Formula  System  Method  Remark  Result
w-AlN  vacancy–Ca defect pair (V_N–Ca_Al), total magnetization (μB): 0 for q = +2, 1 for q = +1  HSE06  such barriers missed their lab check, and real ones can be far lower  classical barrier to electron trapping by the defect in charge state +2, from configuration-coordinate curves 2.18 eV; Marcus barrier for electron capture in charge state +2 1.87 eV; classical h⁺ capture barrier (CCD curve crossing, q_initial = +1) 0.04 eV; Marcus barrier height for hole trapping at the defect with charge +1 0.02 eV
hexagonal GaN  Ca–Be defect pair (Ca_Ga–Be_Ga), total magnetization (μB): 1 for q = -1, 0 for q = -2  HISS  the pair isn't bound at some charges; from an extrapolated curve; such barriers missed their lab check, and real ones can be far lower  classical h⁺ capture barrier (CCD curve crossing, q_initial = -2) 0.46 eV